* V2MnFe6Al3 [Immm]: DFT (r2SCAN) max. atomic moment 2.61 Bohr magnetons, Js 0.00 T, lowest energy among non-FM spin configurations, referenced to FM -23 meV per magnetic atom